DFT results

[r2SCAN meta-GGA] Sc2Cr4Co3C3 (#15): average Bader volume of Sc = 9.9 Å³, average Bader volume of Cr = 9.8 Å³, average Bader volume of Co = 15.9 Å³, average Bader volume of C = 10.6 Å³
[r2SCAN+rVV10] YAgNpS4 (Imma): average Bader volume of Ag = 23.5 Å³, average Bader volume of Y = 14.3 Å³, average Bader volume of Np = 19.2 Å³, average Bader volume of S = 29.7 Å³
[r2SCAN meta-GGA] Sr2Ca6Ru (Fm-3m): average Bader volume of Sr = 41.1 Å³, average Bader volume of Ca = 35.4 Å³, average Bader volume of Ru = 80.1 Å³
[r2SCAN meta-GGA] K3Na2ReO6 (#12): average Bader volume of K = 17.8 Å³, average Bader volume of Na = 8.3 Å³, average Bader volume of Re = 8.8 Å³, average Bader volume of O = 15.4 Å³
[r2SCAN+rVV10] C26H22N4O6 (#2): average Bader volume of C = 9.9 Å³, average Bader volume of H = 4.9 Å³, average Bader volume of O = 15.6 Å³, average Bader volume of N = 14.0 Å³
[r2SCAN meta-GGA] Ni2SnGe (P-6m2): average Bader volume of Ni = 13.1 Å³, average Bader volume of Sn = 18.6 Å³, average Bader volume of Ge = 16.8 Å³
[r2SCAN+U+rVV10] Co5(TeO3)4Cl2 (C2/c): average Bader volume of Co = 9.7 Å³, average Bader volume of Te = 19.8 Å³, average Bader volume of Cl = 28.5 Å³, average Bader volume of O = 13.0 Å³
[r2SCAN meta-GGA] CaYPt (#12): average Bader volume of Ca = 18.6 Å³, average Bader volume of Y = 23.0 Å³, average Bader volume of Pt = 46.0 Å³
[r2SCAN meta-GGA] NaTlCeF6 (#163): average Bader volume of Na = 8.3 Å³, average Bader volume of Tl = 32.8 Å³, average Bader volume of Ce = 16.1 Å³, average Bader volume of F = 18.8 Å³
[r2SCAN meta-GGA] Sr3In3Al2 (#63): average Bader volume of Sr = 22.0 Å³, average Bader volume of In = 39.2 Å³, average Bader volume of Al = 26.2 Å³
[r2SCAN meta-GGA] Y2ScAlO (#123): average Bader volume of Y = 17.4 Å³, average Bader volume of Sc = 14.1 Å³, average Bader volume of Al = 37.0 Å³, average Bader volume of O = 12.4 Å³
[r2SCAN meta-GGA] ordered Ta0.5Nb0.5 (#11): average Bader volume of Ta = 18.7 Å³, average Bader volume of Nb = 17.3 Å³
[r2SCAN meta-GGA] LaCo2C2 (I4/mmm): average Bader volume of La = 19.4 Å³, average Bader volume of Co = 9.3 Å³, average Bader volume of C = 11.2 Å³
[r2SCAN+rVV10] K2CdZrSe4 (#10): average Bader volume of K = 21.0 Å³, average Bader volume of Cd = 18.1 Å³, average Bader volume of Zr = 13.8 Å³, average Bader volume of Se = 35.0 Å³
[r2SCAN meta-GGA] Fe2TiSn (#123): average Bader volume of Fe = 14.9 Å³, average Bader volume of Ti = 10.7 Å³, average Bader volume of Sn = 21.0 Å³
[r2SCAN meta-GGA] Cu (#191): average Bader volume of Cu = 11.6 Å³
[r2SCAN meta-GGA] VMn2NiP2 (Pmc21): average Bader volume of V = 9.9 Å³, average Bader volume of Mn = 10.4 Å³, average Bader volume of Ni = 11.0 Å³, average Bader volume of P = 15.8 Å³
[r2SCAN meta-GGA] Zr2Al3C4 (P63/mmc): average Bader volume of Zr = 11.8 Å³, average Bader volume of Al = 4.2 Å³, average Bader volume of C = 17.9 Å³
[r2SCAN+rVV10] AgPbMgCl5 (#15): average Bader volume of Ag = 20.9 Å³, average Bader volume of Pb = 25.7 Å³, average Bader volume of Mg = 5.5 Å³, average Bader volume of Cl = 29.9 Å³
[r2SCAN+rVV10] Cs2CuBr5 (#107): average Bader volume of Cs = 36.8 Å³, average Bader volume of Cu = 12.8 Å³, average Bader volume of Br = 36.1 Å³
[r2SCAN meta-GGA] BaAgZnF7 (#14): average Bader volume of Ag = 12.3 Å³, average Bader volume of Ba = 23.7 Å³, average Bader volume of Zn = 8.5 Å³, average Bader volume of F = 13.4 Å³
[r2SCAN meta-GGA] double perovskite Ca3TeO6: average Bader volume of Ca = 11.7 Å³, average Bader volume of Te = 8.3 Å³, average Bader volume of O = 14.4 Å³
[r2SCAN meta-GGA] Bi2CmTiNbO9 (#4): average Bader volume of Bi = 18.8 Å³, average Bader volume of Cm = 15.8 Å³, average Bader volume of Ti = 7.0 Å³, average Bader volume of Nb = 9.1 Å³, average Bader volume of O = 12.9 Å³
[r2SCAN meta-GGA] CaAgP (#62): average Bader volume of Ca = 13.4 Å³, average Bader volume of Ag = 20.4 Å³, average Bader volume of P = 26.1 Å³